First-principles data

When the (131) surface of LaScSi3 in Cmcm is calculated with r2SCAN+rVV10, the vacuum work function is 3.9 eV. When the V8N (31-1) surface in C2/m, monoclinic is calculated with r²SCAN, the vacuum work function is 4.1 eV.